Calculated properties

compound  case  theory  remark  free-surface segregation energy from a substitutional site in bulk Mo (negative if bound) (solute left where the cleavage finds it) [eV]
Ar in bcc Mo at the Σ = 3 symmetric tilt boundary, GB plane (112), rotation axis [1-10]  one solute per 0.73 nm² of boundary area  r2SCAN  not checked against measurements  -7.78